First-principles data

We ran LDA (VWN) on Sr3PtAlIn2Sn2 in Amm2 and found that its average DOS within approximately ±0.4 eV of the Fermi level is 0.463 states/eV per atom.
We ran mTASK on monoclinic Zr₂CoGe₂ in C2/m and found that its average DOS within approximately ±0.4 eV of the Fermi level is 0.584 states/eV per atom.
We ran DFT-r2SCAN on Sn_As in tetragonal CaRu₂As₂ in I4/mmm (on 1 of 10 sublattice sites) and found that its unit-cell edge length a is 4.214 Å, its cell parameter along the c axis is 10.43 Å, its mean dopant-site bond length (CN = 5) is 2.615 Å and its change in cell volume per atom is 1.972 %.
We ran DFT-PBEsol on trigonal Pt₃SeTe₅ in P31m (remark: without LO-TO splitting) and found that its highest phonon wavenumber at q = 0 (without LO–TO splitting) is 178 cm^-1.
When the (110) surface plane of tetragonal Zr₃Au in P4/mmm (4.5 Å thick) is calculated with DFT-HSE06, the average DOS within approximately ±0.2 eV of the Fermi level is 0.822 states/eV per atom.
When the (100) surface of ScHfCu in P4/nmm (4.7 Å film) is calculated with WC (remark: doubtful: it includes the strain energy of another functional's geometry), the surface energy γ is 2.0 J/m2.
When trigonal Fe₂Co₃Ga in P-3m1 is calculated with DFT-PBEsol, the average volume per atom is 11 Å3/atom.
We ran rVV10 on Sn substituting for Sb in Na2ScSbSe4 in P2/m (1 in 4) (remark: doubtful) and found that its total spin magnetic moment of the cell is 0.007 μB and its maximum site-projected spin moment is 0.001 μB.
We ran TM on a (001)-cut slab of CmAs (~12 Å thick) and found that its E_vac − EF is 3.8 eV.
We ran DFT (LDA) on rhombohedral MnIr₂Al₄ in R-3m and found that its average DOS within approximately ±0.2 eV of the Fermi level is 0.354 states/eV per atom, its spin polarization near EF is -23.30 % and its maximum site-projected spin moment is 2.941 μB.
We ran BLYP on the (010) surface plane of orthorhombic Ru₃Ga₂Al in Cmmm (6.3 Å thick) and found that its E_vac − EF is 4.1 eV.
When In_Zn (site 2 of 3) in orthorhombic Sr₂Zn₄AlSn₃ in C222 (on 1 of 12 sublattice sites) is calculated with DFT-PBEsol, the ΔE_sub is 0.3 eV.
We ran r2SCAN0 on F_O in rhombohedral CoB₂SnO₆ in R-3 (on 1 of 18 sublattice sites) and found that its calculated occupied-unoccupied gap is 1.694 eV, its total spin magnetic moment of the cell is 8 μB and its maximum site-projected spin moment is 2.766 μB.
We ran DFT-HSE06 on orthorhombic Hf₂WTiO₈ in Imm2 and found that its net magnetic moment μ is 0.2 μ_B/atom.
When Zr_Sc in rhombohedral Sc₃VO₆ in R-3 (Zr doping level: 16.7%) is calculated with OFR2, the calculated widest gap in the density of states around EF is 2.751 eV and the calculated occupied-unoccupied gap is 0.000 eV.
When the (001) surface of NbNiB2 in Pnma (8.1 Å film) is calculated with DFT-HSE06 (remark: doubtful: it includes the strain energy of another functional's geometry), the surface energy γ is 3.2 J/m2.
When chalcopyrite ZnSnN2 in I-42d is calculated with DFT-HSE06, the calculated smallest direct gap is 1.231 eV.
We ran r2SCAN-L on In_Ag in monoclinic Ba₃Pd₇Ag₂ in C2/m (on 1 of 6 sublattice sites) and found that its average DOS within approximately ±0.4 eV of the Fermi level is 0.310 states/eV per atom.
We ran DFT-r2SCAN on V_Zn× (site 2 of 4) in trigonal AgZn₇Ga₄ in P-3m1 (48-atom supercell, elemental reference states) (remark: doubtful: the cell may not be fully relaxed) and found that its formation enthalpy is 0.4 eV.
We ran MACE-MPA-0 (machine-learned potential) on Li_Mg in rhombohedral Mg₂ScNi₉ in R-3m (on 1 of 6 sublattice sites) and found that its ΔE_sub is 0.6 eV.
We ran DFT-HSE06 on the (10-10) surface of Sr3RhIn3Sn2 in P-62m (13.3 Å film) and found that its average DOS within approximately ±0.2 eV of the Fermi level is 0.528 states/eV per atom.
We ran DFT-HSE06 on stannite Cu₂CdSnTe₄ (remark: doubtful) and found that its calculated widest gap in the density of states around EF is 0.673 eV.
When cubic Li₂NiIn in F-43m is calculated with DFT-r2SCAN, the average DOS within approximately ±0.2 eV of the Fermi level is 0.450 states/eV per atom and the average Fermi velocity is 7.049 10⁵ m/s.
We ran PBEsol+D3(BJ) on S substituting for As in As2Te3 in P-1 (1 in 14) (remark: doubtful: it includes the strain energy of another functional's geometry) and found that its ΔE_sub is 0.8 eV.
When Sb_Sn (site 2 of 3) in monoclinic Mg₄Pd₂Sn₅ in P2/m (on 1 of 15 sublattice sites) is calculated with DFT-r2SCAN (remark: doubtful: the k-mesh, or the interpolation on it, may be too coarse), the unit-cell edge length a is 7.522 Å, the cell parameter along the b axis is 3.265 Å, the cell parameter along the c axis is 9.663 Å and the change in cell volume per atom is -0.210 %.
When the (110) surface plane of tetragonal BaY₂Ag₃ in P4/mmm (7.9 Å thick) is calculated with DFT-r2SCAN, the surface energy γ is 0.8 J/m2.
We ran PET-OMAD-S (machine-learned potential) on the (100) surface plane of orthorhombic SrAu₂SiSe₄ in I222 (13.1 Å thick) and found that its surface energy γ is 0.5 J/m2.
We ran DFT-r2SCAN on triclinic Sc₅Fe in P-1 and found that its elastic-constant Debye temperature TD is 377.6 K.
When the (100) surface plane of orthorhombic BaCaCdSb₂ in Cmc2₁ (4.7 Å thick) is calculated with WC, the E_vac − E_VBM is 3.7 eV.
When In7Ag in P-6m2 is calculated with DFT-PBEsol, the heat of formation is 0.1 eV per atom.
We ran DFT-r2SCAN on the (100) surface of KRuO4 in I41/a (8.5 Å film) and found that its E_vac − EF is 5.2 eV.
When In substituting for Sn in Ti2Sn in Cmcm (1 in 12) is calculated with DFT-PBEsol, the ΔE_sub is 0.6 eV.